Simulation summary

At the SCAN level, Sc2Ga [I4/mmm] shows an electronic DOS in a window of about ±0.2 eV centered on the Fermi energy of 0.941 states/eV per atom and an average electron speed at the Fermi level of 2.553 10⁵ m/s.

At the r2SCAN level, Zn4S2SeTe [R3m] shows an electronic DOS in a window of about ±0.2 eV centered on the Fermi energy of 0.153 states/eV per atom.

According to HSE06, Nb5Ta [C2/m] has an electronic DOS in a window of about ±0.2 eV centered on the Fermi energy of 1.180 states/eV per atom.

According to rMS-RPBEl, LaSc2Mg3 [P4/mmm] has an electronic DOS in a window of about ±0.2 eV centered on the Fermi energy of 1.074 states/eV per atom.